Calculated properties

amorphous SiO2 surface with 4.1 fluorine atoms per square nanometer, etch step (*O)SiF3 + HF(g) + NH3(g) → *OH + NH3(g) + SiF4(g) (HF breaking the last Si-O back bond, with NH3 as the proton's relay; once the site has reacted with 2 HF), scission of the 1.60 Å bond at the Si with starting bonds Si-F 1.56, 1.57, 1.57 Å and Si-O 1.60 Å, in-plane cell area 1.45 nm² / HSE06-D3(BJ)//r2SCAN+rVV10 (remark: not checked against measurements; one patch of a glass that a learned potential made; one site of one small amorphous model; the surface is metastable, as it has a lower form) / energy of the separated products relative to the separated reactants 0.02 eV / adsorbed product complex energy with respect to the isolated reactants -0.73 eV / E_des (both gaseous products together) 0.75 eV
reaction NO* → N* + O* on Si/Ti-terminated C54-TiSi2(131) (axes a < b < c) / RPBE//rev-vdW-DF2 (remark: not checked against measurements) / surface reaction energy ΔE, each adsorbate in its own cell -3.03 eV